DFT results

We ran RPBE on ZrPtGa [P-62m] (remark: not checked against measurements; the lattice has imaginary phonons at 295 K in one or more functionals) and found that its (ρ₀λ)_a, constant mean free path is 370 ×10⁻¹⁶ Ω m², its product of bulk resistivity and electron mean free path for current along c, with constant mean free path is 10.0 ×10⁻¹⁶ Ω m² and its ρλ averaged over directions at constant λ is 28.5 ×10⁻¹⁶ Ω m².
We ran LAK on Cd2La3As6 [C2/m] (structure optimized with r2SCAN, axes chosen so that a > c > b) and found that its ρ×λ figure of merit (constant mean free path, from the isotropic average of the conductivity tensor) is 38.4 ×10⁻¹⁶ Ω m².
We ran LAK on Pd2Lu7Te2 [Imm2] (geometry optimized at the r²SCAN level, axis convention a < c < b) and found that its (ρ₀λ)_a, constant mean free path is 11.9 ×10⁻¹⁶ Ω m², its resistivity–mean free path product for transport along b, constant-λ approximation is 144 ×10⁻¹⁶ Ω m², its product of bulk resistivity and electron mean free path for current along c, with constant mean free path is 76.6 ×10⁻¹⁶ Ω m² and its ρ×λ figure of merit (constant mean free path, from the isotropic average of the conductivity tensor) is 28.9 ×10⁻¹⁶ Ω m².
When Lu2Au2In [P4/mbm] is calculated with LAK (remark: not checked against measurements; the lattice has imaginary phonons at 295 K in one or more functionals), the (ρ₀λ)_a, constant mean free path is 27.6 ×10⁻¹⁶ Ω m², the product of bulk resistivity and electron mean free path for current along c, with constant mean free path is 8.89 ×10⁻¹⁶ Ω m² and the ρλ averaged over directions at constant λ is 16.2 ×10⁻¹⁶ Ω m².
When Co2MoB4 [Immm] is calculated with DFT-HSE06 (remark: not checked against measurements; this method has a lower state, which isn't used), the (ρ₀λ)_a, constant mean free path is 14.0 ×10⁻¹⁶ Ω m², the resistivity–mean free path product for transport along b, constant-λ approximation is 10.9 ×10⁻¹⁶ Ω m², the product of bulk resistivity and electron mean free path for current along c, with constant mean free path is 24.3 ×10⁻¹⁶ Ω m² and the ρλ averaged over directions at constant λ is 14.7 ×10⁻¹⁶ Ω m².
When alpha-MoB is calculated with DFT-r2SCAN (remark: not checked against measurements), the (ρ₀λ)_a, constant mean free path is 9.22 ×10⁻¹⁶ Ω m², the product of bulk resistivity and electron mean free path for current along c, with constant mean free path is 13.9 ×10⁻¹⁶ Ω m² and the ρλ averaged over directions at constant λ is 10.4 ×10⁻¹⁶ Ω m².
We ran LAK on alpha-WB [I41/amd] (remark: not checked against measurements) and found that its (ρ₀λ)_a, constant mean free path is 9.13 ×10⁻¹⁶ Ω m², its product of bulk resistivity and electron mean free path for current along c, with constant mean free path is 14.6 ×10⁻¹⁶ Ω m² and its ρλ averaged over directions at constant λ is 10.4 ×10⁻¹⁶ Ω m².